Calculated properties

Compound, Theory, Shortest bond from adsorbate Rh to surface Rh [Å]
atomic Rh adsorbed on Rh(111), rev-vdW-DF2, 2.46